AuIn (Pm$\bar{3}$m) / WC / density of states within about 0.4 eV of the Fermi level: 0.397 states/eV per atom / energy of mixing from Au and In in the Im-3m structure: -118.5 meV/atom
GaSr$_{3}$O (Pm$\bar{3}$m) / BLYP / density of states within about 0.4 eV of the Fermi level: 0.711 states/eV per atom
CaSc4NiO8 (R3m), neutral Ni vacancy, 56-atom cell / EV93 / net spin moment of the cell: 3.998 μB / largest spin moment on one atom: 1.577 μB
Pb$_{7}$F$_{12}$Br$_{2}$ (P$\bar{6}$), bismuth on the lead site (4-fold site), 1-in-14 replacement / GGA-PBEsol (remark: doubtful: the cell's symmetry or starting geometry may have kept it from a lower structure) / substitution energy: 1.8 eV
SnIn$_{3}$ (P4/mmm), neutral vacancy on the indium sublattice (site 1 of 2), In-rich environment, 32 atoms per supercell / GGA-PBEsol (remark: doubtful) / formation energy: 0.5 eV
Bi$_{2}$SnIn$_{2}$Ca (Pmc2$_{1}$), (010) facet, 10.7-Å-thick slab / r²SCAN (remark: doubtful: this method may have relaxed the cell to another structure than the given one) / density of states within about 0.2 eV of the Fermi level: 0.208 states/eV per atom
Ga$_{4}$ZnIr$_{3}$Ca$_{2}$ (P$\bar{4}$m2), neutral gallium on the iridium site (4-fold site), 30-atom cell, chemical potentials of the pure elements / HSE06 (remark: doubtful: it includes the strain energy of another functional's geometry) / formation energy: 0.4 eV
Mo$_{2}$Hg$_{2}$O$_{7}$ (P2/c), cadmium on the mercury site, 1-in-8 replacement / HSE06 / substitution energy: -0.7 eV
Ti3TaW4 (Cmm2) / r²SCAN+D3(BJ) / density of states within about 0.2 eV of the Fermi level: 1.130 states/eV per atom
Ba2AuP (Fm-3m), (110) surface, 16.5 Å film / optB86b-vdW / ionization potential: 3.3 eV
TaN (P-62m) / PBEsol+SOC / density of states within about 0.4 eV of the Fermi level: 0.124 states/eV per atom
AlFe$_{2}$B$_{2}$ (P4/mbm), (101) facet, 8.8-Å-thick slab / r²SCAN / magnetic moment: 0.6 μB/atom
FeAs$_{4}$ (C2/m) / r²SCAN / theoretical band gap: 0.3 eV
Pt$_{3}$VS$_{2}$Se$_{6}$ (Pm), nanosheet, 1 monolayer / r²SCAN+D3(BJ) / largest spin moment on one atom: 1.377 μB
Pd$_{3}$LaGe (Imma) / r²SCAN / bulk modulus: 100 GPa
Sn$_{2}$Zn$_{3}$Pt$_{2}$ (P6$_{3}$/mmc), indium on the zinc site (9-fold site), 1-in-18 replacement / HSE06 (remark: doubtful: it includes the strain energy of another functional's geometry) / substitution energy: 0.4 eV